Task: estimate the PET-MAD-S 1.6 (machine-learned potential) result for CdMg2SeTe2 (space group P3m1).
Answer: enthalpy of formation -1.02 eV/atom

Q: What does MACE-MPA-0 (machine-learned potential) give for LiAgGeO₃ (space group Pmm2)?
A: The V/N is 13.8 Å3/atom.